Calculated properties

Within r2SCAN, MnSi₃P₅ (P1) is found to have a shear modulus of 101 GPa and a Young's modulus of 238 GPa. Hg₃Mo₈Se₁₆ (R3m) was studied in r²SCAN+rVV10, where its shear modulus equals 23 GPa and its Young's modulus equals 59 GPa. Within r2SCAN, Bi₂MgSnS₅ (P3m1) is found to have a shear modulus of 17 GPa and a Young's modulus of 42 GPa. CuSbI (R-3m) was studied in r²SCAN+rVV10, where its shear modulus equals 12 GPa and its Young's modulus equals 32 GPa.